Calculated properties

melt-quenched amorphous 33.3Al₂O₃-66.7SiO₂ (mol%) / r2SCAN+rVV10 (remark: a learned potential made the glass) / dens.: 2.56 g/cc
amorphous Al62Si38 oxynitride with 31% N / a learned potential / ρ_mass: 2.846 g/cc / atomic density (N): 84.599 atoms/nm³ / mean coordination of the cations: 4.188
melt-quenched amorphous As₅₁Sb₉S₄₀ / a learned potential / ρ_mass: 3.693 g/cc / atomic density (N): 35.878 atoms/nm³ / average number of nearest neighbors per atom: 2.610
melt-quenched amorphous 69.3SiO₂-17Na₂O-13.7Al₂O₃ (mol%) / r2SCAN+rVV10 (remark: a learned potential made the glass) / mass density ρ_m: 2.360 g/cc / Young modulus: 58.132 GPa / average cation coordination: 4.340 / mean bond distance: 1.918 Å / formation energy E_f: -2.920 eV/atom
melt-quenched amorphous 83ZrO₂·17HfO₂ / r2SCAN+rVV10 (remark: a learned potential made the glass) / mass density ρ_m: 6.093 g/cc / Young modulus: 143.190 GPa / average cation coordination: 6.495 / mean bond distance: 2.124 Å / formation energy E_f: -3.670 eV/atom
amorphous In57Hf24Zn12Ga7 oxide / r2SCAN+rVV10 (remark: a learned potential made the glass) / dens.: 7.43 g/cc
melt-quenched amorphous 84.4SiO₂-15.6P₂O₅ (mol%) / r2SCAN+rVV10 (remark: a learned potential made the glass) / mass density ρ_m: 2.322 g/cc / Young modulus: 61.921 GPa / average cation coordination: 4.037 / mean bond distance: 1.602 Å / formation energy E_f: -2.750 eV/atom
melt-quenched amorphous 69.2SnO₂-20.9HfO₂-5.5Al₂O₃-4.4In₂O₃ (mol%) / r2SCAN+rVV10 (remark: a learned potential made the glass) / mass density ρ_m: 6.950 g/cc / Young modulus: 137.339 GPa / average cation coordination: 5.892 / mean bond distance: 2.066 Å / formation energy E_f: -2.259 eV/atom